Simulation summary

[rev-vdW-DF2] R-type BN bilayer whose stacking order changes from Ab Bc to Ab Ca as one layer slides over the other, under 0.5 GPa of vertical compressive stress, atomic planes lettered upward, capitals mark anions (remark: not checked against measurements; sensitive to the choice of valence shells): FK-model line energy of a shear stacking boundary = 0.755 eV/nm, tensile domain wall energy (Frenkel-Kontorova model) = 1.210 eV/nm, Frenkel–Kontorova soliton width for a tensile wall = 10.35 nm
[optB86b-vdW] R-type MoS₂ homobilayer switching from AbA BcB to AbA CaC stacking by interlayer sliding, anion sites in capitals, lowest plane first, at a biaxial strain of +1% (remark: not checked against measurements; sensitive to the choice of valence shells): FK-model line energy of a shear stacking boundary = 0.923 eV/nm, tensile domain wall energy (Frenkel-Kontorova model) = 1.495 eV/nm, Frenkel–Kontorova soliton width for a tensile wall = 6.13 nm
[LDA] R-type WSe₂ homobilayer switching from AbA BcB to AbA CaC stacking by interlayer sliding, under 2 GPa of vertical compressive stress, atomic planes lettered upward, capitals mark anions (remark: not checked against measurements): FK-model line energy of a shear stacking boundary = 1.411 eV/nm, tensile domain wall energy (Frenkel-Kontorova model) = 2.197 eV/nm, Frenkel–Kontorova soliton width for a tensile wall = 4.48 nm
[optB86b-vdW] antiparallel PtS₂ homobilayer switching from AbC AcB to AbC BaC stacking by interlayer sliding, registry given bottom first, anions in caps (remark: not checked against measurements; sensitive to the choice of valence shells): FK-model line energy of a shear stacking boundary = 0.914 eV/nm, tensile domain wall energy (Frenkel-Kontorova model) = 1.522 eV/nm, Frenkel–Kontorova soliton width for a tensile wall = 5.00 nm
[LDA] a parallel bilayer of MoSe2 sliding from AbA BcB to AbA CaC stacking, under a vertical pressure of 0.5 GPa, sites lettered from the bottom, anions in capitals (remark: not checked against measurements): FK-model line energy of a shear stacking boundary = 1.146 eV/nm, tensile domain wall energy (Frenkel-Kontorova model) = 1.822 eV/nm, Frenkel–Kontorova soliton width for a tensile wall = 5.03 nm
[r2SCAN+rVV10] a bilayer of α-In2Se3 (fourfold side down) on α-In2Se3 (fourfold side up) sliding from AcBbA BcCaB to AcBbA CaAbC stacking, at +2% biaxial strain, sites lettered from the bottom, anions in capitals (remark: not checked against measurements; a layer's own planes slip at some shifts, so it may keep its form only by symmetry): FK-model line energy of a shear stacking boundary = 0.695 eV/nm, tensile domain wall energy (Frenkel-Kontorova model) = 1.237 eV/nm, Frenkel–Kontorova soliton width for a tensile wall = 6.07 nm
[LDA] antiparallel HfS₂ homobilayer switching from AbC AcB to AbC BaC stacking by interlayer sliding, anion sites in capitals, lowest plane first, at a biaxial strain of -4% (remark: not checked against measurements): FK-model line energy of a shear stacking boundary = 0.668 eV/nm, tensile domain wall energy (Frenkel-Kontorova model) = 1.086 eV/nm, Frenkel–Kontorova soliton width for a tensile wall = 8.18 nm
[optB86b-vdW] an antiparallel bilayer of SnSe2 sliding from AbC AcB to AbC BaC stacking, under a vertical pressure of 4 GPa, sites lettered from the bottom, anions in capitals (remark: not checked against measurements; sensitive to the choice of valence shells): FK-model line energy of a shear stacking boundary = 1.285 eV/nm, tensile domain wall energy (Frenkel-Kontorova model) = 2.082 eV/nm, Frenkel–Kontorova soliton width for a tensile wall = 2.96 nm
[LDA] antiparallel PtSe₂ homobilayer switching from AbC AcB to AbC BaC stacking by interlayer sliding, registry given bottom first, anions in caps (remark: not checked against measurements): FK-model line energy of a shear stacking boundary = 1.038 eV/nm, tensile domain wall energy (Frenkel-Kontorova model) = 1.726 eV/nm, Frenkel–Kontorova soliton width for a tensile wall = 4.11 nm
[LDA] R-type WS₂ homobilayer switching from AbA BcB to AbA CaC stacking by interlayer sliding, anion sites in capitals, lowest plane first, at a biaxial strain of +4% (remark: not checked against measurements): FK-model line energy of a shear stacking boundary = 1.018 eV/nm, tensile domain wall energy (Frenkel-Kontorova model) = 1.626 eV/nm, Frenkel–Kontorova soliton width for a tensile wall = 5.42 nm
[LDA] an antiparallel bilayer of HfSe2 sliding from AbC AcB to AbC BaC stacking, at -2% biaxial strain, sites lettered from the bottom, anions in capitals (remark: not checked against measurements; rough, as the gap is nearly or fully closed): FK-model line energy of a shear stacking boundary = 0.626 eV/nm, tensile domain wall energy (Frenkel-Kontorova model) = 0.911 eV/nm, Frenkel–Kontorova soliton width for a tensile wall = 6.45 nm
[LDA] parallel InSe bilayer along the AbbA BccB → AbbA CaaC sliding path, anion sites in capitals, lowest plane first, at a biaxial strain of -1% (remark: not checked against measurements): FK-model line energy of a shear stacking boundary = 0.678 eV/nm, tensile domain wall energy (Frenkel-Kontorova model) = 1.150 eV/nm, Frenkel–Kontorova soliton width for a tensile wall = 5.77 nm
[r2SCAN+rVV10] antiparallel ZrSe₂ homobilayer switching from AbC AcB to AbC BaC stacking by interlayer sliding, under 2 GPa of vertical compressive stress, atomic planes lettered upward, capitals mark anions (remark: not checked against measurements): FK-model line energy of a shear stacking boundary = 0.887 eV/nm, tensile domain wall energy (Frenkel-Kontorova model) = 1.394 eV/nm, Frenkel–Kontorova soliton width for a tensile wall = 5.18 nm